Simulation summary

PET-MAD (a learned potential, unrelaxed) predicts that the sulfur dopant replacing germanium at site 4 of atomic plane 2 (coordinated by 2 Ge and 2 Si) at the interface between Si<sub>0.5</sub>Ge<sub>0.5</sub> and amorphous Ti<sub>0.50</sub>(Si,Ge)0.50, wide sample 2 has a segregation energy E<sub>seg</sub> from the bulk of -1.23 eV.

DFT (r2SCAN) gives S for Ge in the film (site 9, with 6 Ti and 2 Ge as neighbours) at a contact of amorphous Ti0.50Ge0.50 on Ge, sample 2 an added volume ΔV from the dopant of -1.39 Å3, a remaining energy difference once the dopant is removed of 0.00015 eV and an absolute value of the volume change that persists after the dopant is removed of 0.026 Å3.

BEEF-vdW (Quantum ESPRESSO, free layers: 2, k points: 12, layers: 4) gives O/Ir/Pt/Ir(111) at -1.8% strain an O adsorption energy at 1/4 ML coverage of -1.81 eV, a differential O adsorption energy from 1/4 to 1/2 ML of -1.28 eV, a differential E<sub>ad</sub> of O (θ from 1/2 to 1 ML) of -0.0186 eV, a Φ(1/4 ML) − Φ(clean) of 0.25 eV and a ν(O–surface) at 1/4 ML coverage of 516 1/cm.

r²SCAN (VASP, relaxed, mesh: 3) predicts that O hopping along Si⁰-Si¹⁺-O at a Si(001)/SiO2 interface, model A (entry 16: Si-Si 2.34 Å, Si-O-Si 139°) has a formation energy (reference: atom in c-Si) of -0.377 eV and a net energy change on hopping of 4.49 eV.

PET-MAD (a learned potential) predicts that fluorine (q = -1) diffusing along Si³⁺–O–Si⁴⁺ bridge 22 (bond angle 141°) in SiO<sub>2</sub>/Si(111) interface model A at a strain of -2.4% has an E<sub>form</sub> vs. the atom in crystalline Si and a host of equal charge of -1.58 eV and a net energy change on hopping of 0.455 eV.

PET-MAD (a learned potential) gives atomic oxygen on a -2% strained Re(0001) surface an O adsorption energy at 1/4 ML coverage of -4.69 eV, a differential O adsorption energy from 1/4 to 1/2 ML of -4.59 eV, a differential E<sub>ad</sub> of O (θ from 1/2 to 1 ML) of -3.77 eV and a ν(O–surface) at 1/4 ML coverage of 543 1/cm.

PET-MAD (a learned potential) predicts that a (10-14) grain boundary in Ru, second form, with its roomy atom taken out, in a 3-fold cell has a per-defect segregation energy of 0.455 eV, a grain boundary energy (GBE) of 2.11 J/m² and a GB expansion e<sub>GB</sub> of 0.421 Å.

r²SCAN (VASP, unrelaxed) gives S for Si in the film (site 1, with 2 Ti and 4 Si as neighbours) at a contact of amorphous Ti0.50Si0.50 on Si, wide sample 4 a segregation energy E<sub>seg</sub> from the bulk of -1.87 eV and an electron barrier height shift of -0.0347 eV.

PET-MAD (a learned potential) gives oxygen on Th(111) an O adsorption energy at 1/4 ML coverage of -6.39 eV, a differential O adsorption energy from 1/4 to 1/2 ML of -6.53 eV, a differential E<sub>ad</sub> of O (θ from 1/2 to 1 ML) of -6.51 eV and a ν(O–surface) at 1/4 ML coverage of 356 1/cm.

r²SCAN (CP2K, on a learned potential's structure) gives boron migration in the +1 charge state along the Si⁰–Si³⁺–O pathway in model A of the interface between (110) silicon and SiO<sub>2</sub> (entry 1, with Si–Si distance 2.33 Å and Si–O–Si angle 125°) under an applied strain of -3.0% a net energy change on hopping of -1.35 eV and a migration barrier height ΔE<sub>m</sub> of 1.15 eV.

kinetic Monte Carlo on the mean of r²SCAN and BEEF-vdW predicts that O/Ru(1 ML)/Pt(111) (1.5 L O<sub>2</sub> dosed at 400 K) has a coverage of adsorbed oxygen of 0.15 ML.

r²SCAN (VASP, free layers: 2, layers: 4) predicts that O<sub>2</sub>/Os(0001) (strain ε = -3%, θ<sub>O</sub> = 3/4 ML) has an activation barrier for dissociation of O<sub>2</sub> of 0.98 eV, an O<sub>2</sub> adsorption energy (dissociative) of -2.00 eV and a work function of the surface before the arrival of O<sub>2</sub> of 6.09 eV.

PET-MAD (a learned potential) predicts that oxygen on a monolayer of Os on Os on Nb(110) has an O adsorption energy at 1/4 ML coverage of -5.25 eV, a differential O adsorption energy from 1/4 to 1/2 ML of -3.51 eV, a differential E<sub>ad</sub> of O (θ from 1/2 to 1 ML) of -2.08 eV and a ν(O–surface) at 1/4 ML coverage of 386 1/cm.

PET-MAD (a learned potential) gives S hopping along Ge(for Si⁰)-Si²⁺-CH2(for O) at a Si(111)/SiO2 interface, model C (entry 45: Si-Si 2.42 Å, Si-O-Si 139°) a net energy change on hopping of 0.564 eV and a migration barrier height ΔE<sub>m</sub> of 2.93 eV.

PET-MAD (a learned potential) gives the Mo Σ3(112) grain boundary with S substituted at the loose site (2× supercell) a per-defect segregation energy of -0.856 eV, a grain boundary energy (GBE) of 0.0224 J/m² and a GB expansion e<sub>GB</sub> of 0.541 Å.

PET-MAD (a learned potential) predicts that N hopping along Ge(for Si⁰)-Si¹⁺-S(for O) at a Si(111)/SiO2 interface, model A (entry 19: Si-Si 2.30 Å, Si-O-Si 135°) at +3.0% strain has a formation energy (reference: atom in c-Si) of -1.46 eV and a migration barrier height ΔE<sub>m</sub> of 2.24 eV.

r²SCAN (our DFT code, relaxing) gives a Σ3(111) grain boundary in iridium with carbon segregated to interstitial site 1, in a 2-fold cell a per-defect segregation energy of -0.991 eV, a grain boundary energy (GBE) of -1.07 J/m² and a GB expansion e<sub>GB</sub> of 0.566 Å.

r²SCAN (VASP, relaxed, spin orbit: False) predicts that the In-for-Si substitution at plane 3, site 2 (4-fold coordinated by Si) in a-Ti<sub>0.50</sub>Si<sub>0.50</sub>-on-Si contact sample 5 has a segregation energy E<sub>seg</sub> from the bulk of -1.15 eV, an electron barrier height shift of 0.267 eV and an added volume ΔV from the dopant of 6.62 Å3.

DFT (r2SCAN) gives the Sn-doped a-Ti<sub>0.50</sub>Si<sub>0.50</sub>/Si contact (sample 11, dopant on Si site 1 in the film, coordination 6 Ti + 2 Si) an added volume ΔV from the dopant of 4.79 Å3, a remaining energy difference once the dopant is removed of 0.00075 eV and an absolute value of the volume change that persists after the dopant is removed of 0.041 Å3.

DFT (r2SCAN) gives the Σ27(552) GB in Mo a grain boundary energy (GBE) of 2.26 J/m², a GB expansion e<sub>GB</sub> of 0.291 Å and a RA of 0.682 fΩ m².

r²SCAN (VASP, relaxed) predicts that As for Si in plane 1 (site 1, with 2 Pt and 2 Si as neighbours) at a contact of amorphous Pt0.50Si0.50 on Si, sample 2 has a segregation energy E<sub>seg</sub> from the bulk of -0.743 eV, an electron barrier height shift of -0.144 eV and an added volume ΔV from the dopant of 5.24 Å3.

PET-MAD (a learned potential) gives As hopping along O-Ge(for Si⁴⁺)-O at a Si(001)/SiO2 interface, model A (around 28: Si-O-Si 148° and 148°) a net energy change on hopping of 0.114 eV and a migration barrier height ΔE<sub>m</sub> of 0.962 eV.

DFT (r2SCAN) predicts that the P-doped a-Ni<sub>0.50</sub>Si<sub>0.50</sub>/Si contact (sample 3, dopant on Si site 10 in the film, coordination 7 Ni + 2 Si) has an added volume ΔV from the dopant of 0.317 Å3, a remaining energy difference once the dopant is removed of 0.00091 eV and an absolute value of the volume change that persists after the dopant is removed of 0.12 Å3.

DFT (r2SCAN) gives the Ga-for-Si substitution in layer 5 of wide a-Ti<sub>0.50</sub>(Si,Ge)0.50/Si<sub>0.5</sub>Ge<sub>0.5</sub> interface sample 3 (site 3, NN: 1 Ge + 3 Si) an added volume ΔV from the dopant of 1.55 Å3, a remaining energy difference once the dopant is removed of 0.00053 eV and an absolute value of the volume change that persists after the dopant is removed of 0.16 Å3.

PET-MAD (a learned potential) gives atomic oxygen on a +5% strained Tc(0001) surface an O adsorption energy at 1/4 ML coverage of -4.92 eV, a differential O adsorption energy from 1/4 to 1/2 ML of -4.53 eV, a differential E<sub>ad</sub> of O (θ from 1/2 to 1 ML) of -4.10 eV and a ν(O–surface) at 1/4 ML coverage of 493 1/cm.

PET-MAD (a learned potential) predicts that a Σ9(221) copper grain boundary with sulfur replacing the host atom at the small-volume site in a 2-fold cell has a per-defect segregation energy of 0.149 eV, a grain boundary energy (GBE) of 0.938 J/m² and a GB expansion e<sub>GB</sub> of 0.583 Å.

PET-MAD (a learned potential) gives a 3-fold supercell of the Σ3(111) copper grain boundary with oxygen in interstice 3 and the host atoms at the spacious site and the tight site removed a per-defect segregation energy of -0.493 eV, a grain boundary energy (GBE) of 0.886 J/m² and a GB expansion e<sub>GB</sub> of 1.45 Å.

HSE06 (our DFT code, free layers: 2, k points: 12, layers: 4) gives oxygen on Cu(111) at +1% strain (remark: may be unconverged) a Φ(1/4 ML) − Φ(clean) of 1.25 eV.

hybrid DFT (HSE06) gives hydrogen diffusion via the Si⁰–Si²⁺–O pathway at the SiO<sub>2</sub>/Si(001) interface (model B, entry 20, d(Si–Si) = 2.36 Å, ∠Si–O–Si = 142°, charge q = +1) an E<sub>form</sub> vs. the atom in crystalline Si and a host of equal charge of -1.44 eV, a net energy change on hopping of 0.0718 eV and a migration barrier height ΔE<sub>m</sub> of 1.63 eV.

DFT (r2SCAN) predicts that the As-for-Si substitution at plane 5, site 1 (4-fold coordinated by Si) in a-Ti<sub>0.50</sub>Si<sub>0.50</sub>-on-Si contact sample 3 has an added volume ΔV from the dopant of 3.60 Å3, a remaining energy difference once the dopant is removed of 0.00057 eV and an absolute value of the volume change that persists after the dopant is removed of 0.20 Å3.

PET-MAD (a learned potential, unrelaxed) gives interstitial Se in the amorphous film of an a-Ti<sub>0.62</sub>(Si,Ge)0.38/Si<sub>0.5</sub>Ge<sub>0.5</sub> contact (site 1, 1 Ti, 4 Ge and 1 Si neighbors, sample 1) a segregation energy E<sub>seg</sub> from the bulk of -0.512 eV.

hybrid DFT (HSE06) predicts that P hopping along O-Si⁴⁺-O at a Si(110)/SiO2 interface, model C (around 4: Si-O-Si 129° and 130°) at -6.0% strain has a formation energy (reference: atom in c-Si) of 4.18 eV and a net energy change on hopping of -0.425 eV.